formula; symmetry; case; method; theoretical E_gap [eV]
TaNb2B2; P4/mbm, no. 127; (001) plane strained biaxially by +4.5%, remaining dimensions unchanged; DFT-PBE; 0.0